Compound	Space group	Method	Theoretical least direct gap [eV]
CaGa₂Se₄	I4̄	HSE06	3.27